r2SCAN+rVV10 gives 2H-MoS2 (P63/mmc) with Cl on 2.08% of the S sites (7.7×10²⁰ cm⁻³) (bulk layered crystal, periodic array of neutral dopants, at the undoped r2SCAN+rVV10 lattice, a competing form, site symmetry 3m) (remark: not checked against measurements) an energy relative to the preferred form with site symmetry m of 0.05 eV, a mean nearest-neighbor distance of Cl of 2.519 Å, a displacement of Cl from the lattice site of 0.12 Å and a magnetic moment per dopant of 0.81 μB. optB88-vdW on rev-vdW-DF2 geometries predicts that an ordered monolayer of the amine C4H11N (R-NH2 → RNH2*, R = butyl) on pristine Al(111) (Γ = 3.63 molecules nm⁻², 1/cell) (remark: this kind of calculation missed its lab check; such changes were mostly too negative; noisy by about 0.05 eV; a thicker slab binds a little more weakly) has a change in work function on coating of -2.38 eV. harmonic transition-state theory on rev-vdW-DF2 gives the reaction Ru(acac)3* → Ru(CH₃C(O)CHC(CH₂)O)(acac)2* + H* on Ru(0001) precovered with 5.7 CO per nm² (1.59 nm² cell, acac: acetylacetonate) (remark: this method missed its lab check on clean surfaces' barriers; may be too fast, as any rise to the separated fragments isn't counted) a log10 of the forward rate constant in s⁻¹ (200 °C) of 11.3, a log10 of the forward rate constant in s⁻¹ (300 °C) of 11.6 and a log10 of the forward rate constant in s⁻¹ (400 °C) of 11.8. rev-vdW-DF2 predicts that the reaction Co(acac)3* → Co(acac)2* + acac* on Si-terminated CoSi2(111) precovered with 5.4 Cl per nm² (1.49 nm² cell, acac: acetylacetonate) (remark: the barrier may be far too high, as the path may not begin at the reactant's lowest pose; a lower path may have been missed; DFT didn't follow the whole path) has a Co-O distance in the transition state (breaking bond) of 1.91 Å, a magnitude of the transition state's imaginary frequency (rigid slab) of 44 cm-1, a net Bader charge on the adsorbate in the transition state of -0.04 e and a zero-point correction to the forward barrier of -0.01 eV. RPBE on r2SCAN geometries predicts that Hf migration by the vacancy mechanism in Ni2Si (Pnma) (on Ni's site, paired with a vacancy of Ni, axes b < a < c, rich limits set by the pure elements or spontaneous vacancies, ignoring other compounds) (remark: the same calculation in r2SCAN missed its lab check; diffusion in real samples may be far faster) has an activation energy of diffusion with equilibrium vacancies (Ni-rich) of 2.52 eV and an activation energy of diffusion with equilibrium vacancies (Si-rich) of 1.75 eV. HSE06 on r2SCAN+rVV10 geometries gives Si-Ti co-doped Pbcn HfO₂ (3.12 cat.% Si, 3.12 cat.% Ti) (zero external stress, random alloy modelled by one Hf₃₀SiTiO₆₄ SQS) (remark: not checked against measurements) a calculated band gap (counting any defect levels) of 5.17 eV. DD-r2SCAN predicts that the Ga–Ga complex (Ga(Si)–Ga(Si)) in alpha-quartz silica (most stable geometry for each charge state) (remark: not checked against measurements) has a relaxation volume (charge 0) of 22.6 Å³, a slope of the formation energy with tensile biaxial strain in the (001) plane (charge 0) of -143 meV/%, a slope of the formation energy with tensile strain under uniaxial stress along [100] (charge 0, minimum over orientations) of -88 meV/% and a slope of the formation energy with tensile strain under uniaxial stress along [100] (charge 0, maximum over orientations) of -14 meV/%. DFT (r2SCAN) gives an O atom (bonded to 3 In and 1 Ga; 3.31 Å from the defect) at an O vacancy with one H 2.1 Å away (charge -1; as H on metal; the missing O was bonded to 2 Ga and 1 Zn; the metals nearest to the vacant site are Ga at 1.6 Å, Zn at 1.9 Å, Ga at 1.9 Å, Ga at 2.7 Å and Zn at 3.4 Å) in amorphous oxide with a metal composition of In:Ga:Zn = 2:1:1 (remark: such values missed their lab check; a learned potential made the glass; it may ionize in a larger cell; metals trap two of the electrons, and in HSE06 such forms are almost never as stable as charge +1) a quadrupole coupling C_Q of ¹⁷O of -1.24 MHz and a field-gradient asymmetry η of 0.46. ωB97M-V//r2SCAN+rVV10 gives the ligand transfer F* + SiCl4 → Cl* + SiFCl3, which hands Cl to a top Mg atom (originally bonded to 5 F) on MgF₂ (110) surface (1.58 nm² surface cell) (remark: not checked against measurements; the ligand ends on another atom) a reaction energy (from the most strongly bound state found to the separated products) of 0.91 eV. harmonic transition-state theory on RPBE//rev-vdW-DF2 gives detachment of the CCHCHCHCH ring from Rh(cyclo[CCHCHCHCH])(CH₂CHCHCH₂)* on Rh(111), with the ring and Rh(CH₂CHCHCH₂) both remaining adsorbed (remark: an adsorbate's ring lies on the surface, and has nearly left its metal) a log10 of the forward rate constant in s⁻¹ (200 °C) of 2.4, a log10 of the forward rate constant in s⁻¹ (300 °C) of 4.2 and a log10 of the forward rate constant in s⁻¹ (400 °C) of 5.5. hybrid DFT (HSE06) predicts that interstitial Ar (Arᵢ) in orthorhombic yttrium fluoride (Pnma) (remark: this charge state isn't settled) has a distance from the Ar atom to its nearest neighbour, Y (charge +2) of 2.63 Å, a distance from the Ar atom to its nearest neighbour, F (charge 0) of 2.62 Å, a distance from the Ar atom to its nearest neighbour, F (charge -2) of 2.61 Å and a distance from the Ar atom to its nearest neighbour, F (charge -4) of 2.62 Å. PBE0-D3(BJ)//ωB97X-D3(BJ) predicts that the reactant complex of the gas-phase oxidative addition Rh(MeCp) + CH4 → RhH(MeCp)(CH3) (spin triplet) (remark: not checked against measurements) has an enthalpy at 298 K relative to the separated reactants of -44.2 kJ/mol. r2SCAN+rVV10 predicts that the band of the Ga-O stretch of OH bonded to Ga (one mode per cell) at the reacting site after the step O-H* + SiMe3(NMe2) → O-SiMe3* + HNMe2 on a-InGaZnO₄ (6.9 OH/nm²) (cell area 1.2 nm²) (remark: such values missed their lab check in r2SCAN+rVV10; one small patch, and a learned potential made the glass; the product may have lower forms) has a harmonic wavenumber of 623 cm-1. r2SCAN+rVV10 with HSE06 band edges gives a Mn substitutional on Zn (Mn(Zn)) in ZnTe (zinc telluride) (under the most favourable growth conditions for the dopant, Δμ_Mn = -1.18 eV and Δμ_Zn = -0.99 eV relative to the elemental phases) (remark: not checked against measurements) a formation energy with Fermi level at valence band top (charge 0) of 0.14 eV, a formation energy with Fermi level at valence band top (charge -1) of 2.74 eV and a formation energy with Fermi level in mid gap of 0.14 eV. hybrid DFT (HSE06) gives the Ta–Ba complex (Ta(Hf)–Ba(Hf)) in m-hafnium oxide (most stable geometry for each charge state) (remark: not checked against measurements) a relaxation volume (charge -1, Fermi level at the valence band top) of 16.8 Å³, a relaxation volume (charge -1, Fermi level at the conduction band bottom) of 16.7 Å³, a slope of the formation energy with tensile biaxial strain in the (001) plane (charge -1, Fermi level at the valence band top) of -324 meV/% and a slope of the formation energy with tensile strain under uniaxial stress along [100] (charge -1, Fermi level at the valence band top) of -146 meV/%. r2SCAN+rVV10 gives the reaction Zr-O + HBr → Zr-Br + H-O of one molecule with one Zr-O bond in a-Zr₂Al₂O₇ (attack at Zr in 7-fold O coordination, breaking a typical 2.19 Å bond to O, which has 1 Al and 3 Zr nearest neighbors and bond angles of 101°, 105° and 114° with that bond) (remark: not checked against measurements; a learned potential made the glass; other bonds change too; the search is unsure in glasses with a metal) an energy of the molecule beside the bond before it reacts (relative to the free gas and the empty glass) of 4.03 eV. ωB97X-D3(BJ) predicts that the gas-phase oxygen transfer Ir(Me-amd)(CO)2 + N2O → IrO(Me-amd)(CO)2 + N2 (Me-amd: N,N'-dimethylacetamidinate) has a Ir-O distance (new bond in the first product) of 1.79 Å, a Ir-O Mayer bond order (new bond in the first product) of 1.59 and a Hirshfeld charge on the Ir in the first product of 0.28 e. hybrid DFT (HSE06) gives the C–C complex (C(Si)–C(N)) in beta-silicon nitride (most stable geometry for each charge state) (remark: not checked against measurements) a transition level above valence band (-1/-3) of 4.72 eV, a pressure coefficient of the transition level's height above the valence band (-1/-3) of 20 meV/GPa and a pressure coefficient of the transition level's depth below the conduction band (-1/-3) of -6 meV/GPa. r2SCAN+rVV10 predicts that a C atom (in C4H10Al; bonded to 3 H and C; one of 2 alike) of the adsorbed product of the step O-H* + AlEt3 → O-AlEt2* + C2H6 on hydroxylated (0001) surface of hexagonal La₂O₃ with 10.0 OH groups per nm² (surface coverage 0.83 nm⁻²) (remark: one of several forms of this termination; the surface is metastable, as it has a lower form; the product may have lower forms) has a shortest bond length C-H of 1.09 Å, a longest bond length C-H of 1.10 Å, a bond length C-C of 1.54 Å and a height above the adsorbate-free surface's top heavy atom of 2.7 Å. PBE0-D3(BJ)/SMD//B3LYP-D4 gives water-induced Si–N bond scission in aqueous Si(OH)₃-N(CH₃)SiH₃ (a molecular model of SiCN) (associative reaction in pure water with 3 more waters included explicitly) (remark: this method missed its lab check) a Gibbs energy of the reactant complex relative to the separated reactants (25 °C) of 7.7 kJ/mol, a Gibbs energy of the intermediate relative to the separated reactants (adduct, 25 °C) of 77.7 kJ/mol, a Gibbs energy of the second transition state relative to the separated reactants (Si-N breaks and 3 H transfers, 25 °C) of 79.4 kJ/mol and a Gibbs energy of the product complex relative to the separated reactants (25 °C) of -26.2 kJ/mol. ωB97M-V//r2SCAN+rVV10 gives the etch step *Y + *OH + HF(g) + HF(g) → *Y-F + HF(g) + H2O(g) (HF turning OH into H2O, with a second HF as the proton's relay) on hydroxylated bixbyite Y2O3(111), with 3.1 bridging OH per nm² (1.94 nm² surface cell) (remark: not checked against measurements; the product is barely a minimum) a reaction energy (from the separated reactants to the adsorbed products, before desorption) of -2.33 eV and a desorption energy of both gaseous products of 1.73 eV. ωB97X-D3(BJ) gives gaseous Pt(CO)3(CNMe)⁺ (doublet, cation of: tricarbonyl(methyl isocyanide)platinum) a Hirshfeld charge on the Pt atom of 0.29 e, a Hirshfeld charge on each carbonyl ligand of 0.13 e, a Hirshfeld charge on the methyl isocyanide ligand of 0.32 e, a Hirshfeld spin population on the Pt atom of 0.46, a Hirshfeld spin population on each carbonyl ligand of 0.15 and a Hirshfeld spin population on the methyl isocyanide ligand of 0.10. HSE06 on r2SCAN+rVV10 geometries gives tetragonal (P42/nmc) HfO2 with Gd on 12.5% of the cation sites and compensating vacancies on 3.12% of the O sites (clamped to the polar phase's (111) plane at -2% biaxial strain, in its own lowest orientation, one quasi-random Hf28Gd4O62 cell) (remark: not checked against measurements; the tetragonal cell is distorted, and is tetragonal only on average; 4f levels left out) a highest filled level relative to the polar Pca21 film's (aligned at the anions) of -0.05 eV and a lowest empty level relative to the polar Pca21 film's (aligned at the anions) of 0.57 eV. LAK with a full core hole on r2SCAN geometries gives a hydroxyl's O at interstitial H (charge +1) in amorphous oxide with a metal composition of In:Ga:Zn = 1:3:2 (remark: such values missed their lab check; a learned potential made the glass; some sites include a lasting rearrangement of the glass) a shift of the onset of the O K-edge absorption (relative to the same atom without the defect, highest of 35 sites) of 2.60 eV, a scatter (1σ) of the shift of the onset of the O K-edge absorption (over 35 sites) of 0.38 eV, a shift of the onset of the O K-edge absorption (relative to the same atom without the defect, mean over the 3 sites where it's bonded to 2 Ga) of 1.97 eV, a shift of the onset of the O K-edge absorption (relative to the same atom without the defect, mean over the 5 sites where it's bonded to 1 Ga and 1 Zn) of 1.66 eV, a shift of the onset of the O K-edge absorption (relative to the same atom without the defect, mean over the 3 sites where it's bonded to 1 Ga and 2 Zn) of 2.04 eV and a shift of the onset of the O K-edge absorption (relative to the same atom without the defect, mean over the 6 sites where it's bonded to 1 In and 1 Ga) of 1.96 eV. HSE06 on r2SCAN geometries predicts that an O atom (bonded to 1 In, 1 Ga and 2 Zn; 3.62 Å from the defect) at an O vacancy holding one H (charge -1; as H on metal; the missing O was bonded to 2 Ga and 1 Zn; nearest metals Ga at 1.4 Å, Ga at 2.1 Å, Zn at 2.6 Å, Ga at 2.9 Å and Ga at 3.1 Å) in amorphous oxide with a metal composition of In:Ga:Zn = 1:2:1 (remark: such values missed their lab check; a learned potential made the glass; it may ionize in a larger cell; metals trap two of the electrons, and in HSE06 such forms are almost never as stable as charge +1; the sign means little, as η is near 1) has a quadrupole coupling C_Q of ¹⁷O of 2.27 MHz. RPBE//rev-vdW-DF2 predicts that Pt(CH3)2(CO)2 adsorbed on Si-terminated PtSi(011) (axes b < a < c) precovered with 3.8 N(CH3)2 per nm² (surface cell area 1.58 nm²) (remark: the same calculation in rev-vdW-DF2 missed its lab check on clean surfaces; it may split as it lands) has a change in adsorption energy from the clean surface (positive if weaker) of 1.66 eV. rev-vdW-DF2 predicts that the reaction W(CH3)6* → W(CH2)(CH3)5* + H* on Si-terminated tetragonal WSi2(112) precovered with 3.2 N(CH3)2 per nm² (1.24 nm² cell) (remark: this method missed its lab check on clean surfaces' barriers; the clean surface's value is doubtful) has an energy of the transition state less that on the clean surface, both relative to the gas of 0.75 eV. rev-vdW-DF2 gives an ordered monolayer of the thiol C2H6S (R-SH → RS* + ½ H2, R = ethyl) on pristine Ir(111) (Γ = 4.49 molecules nm⁻², 2/cell) (remark: not checked against measurements; a thicker slab probably binds a little more strongly) a reaction energy per molecule (from the uncoated surface and the gas, negative if favourable) of -1.80 eV and a reaction energy per area (from the uncoated surface and the gas, negative if favourable) of -8.1 eV/nm². LAK on r2SCAN geometries gives an O atom (bonded to 3 Ga; to 2 Ga and 1 Zn without the defect; 2.73 Å from the defect) at interstitial H (charge -1; as H on metal; nearest metals Ga at 1.8 Å, In at 1.9 Å, Ga at 2.2 Å, Ga at 3.2 Å and Ga at 3.3 Å) in amorphous oxide with a metal composition of In:Ga:Zn = 1:4:1 (remark: such values missed their lab check; a learned potential made the glass; usually not the lowest form at this charge; includes a lasting rearrangement of the glass) a quadrupole coupling C_Q of ¹⁷O of 4.94 MHz. hybrid DFT (HSE06) gives the vacancy–N complex (V(O)–N(O)) in theta-alumina (charge 0, spin 1/2, on the O site with 3 Al at a mean 1.83 Å and the O site with 4 Al at a mean 1.93 Å, about Cs symmetry, nucleus: Al with 4 O at 1.87 to 1.95 Å and 1 N at 1.89 Å, 3.43 Å from the atom with the most spin, mean of 2 alike) (remark: this charge is never the stable one) a quadrupole coupling eQVzz/h of ²⁷Al of -13.0 MHz, a field-gradient asymmetry η of 0.89, a net spin on the atom (in its Voronoi cell) of 0.090 electrons, a net s spin on the atom (in its PAW sphere) of 0.001 electrons, a net p spin on the atom (in its PAW sphere) of 0.006 electrons and a net d spin on the atom (in its PAW sphere) of 0.005 electrons. hybrid DFT (HSE06) predicts that Li on Al's site next to Li on Al's site in wurtzite AlN (P63mc) (in its lowest form at each charge) (remark: the pair may not be bound; not checked against measurements) has a lowest principal value of the elastic dipole (positive if it expands the crystal) (charge -2, Fermi level at the valence band top) of -4.5 eV, a middle principal value of the elastic dipole (positive if it expands the crystal) (charge -2, Fermi level at the valence band top) of 17.6 eV and a highest principal value of the elastic dipole (positive if it expands the crystal) (charge -2, Fermi level at the valence band top) of 20.7 eV. DFT (r2SCAN) predicts that an O atom (bonded to 1 Ga and 2 Zn; 3.88 Å from the defect) at interstitial H (charge +1; as a hydroxyl; nearest metals Zn at 2.5 Å, Ga at 2.5 Å, Ga at 2.5 Å, Ga at 2.6 Å and Zn at 2.8 Å) in amorphous GaZnO_x (Ga/Zn = 1/1) (remark: such values missed their lab check; a learned potential made the glass; includes a lasting rearrangement of the glass) has a quadrupole coupling C_Q of ¹⁷O of 5.31 MHz and a field-gradient asymmetry η of 0.52.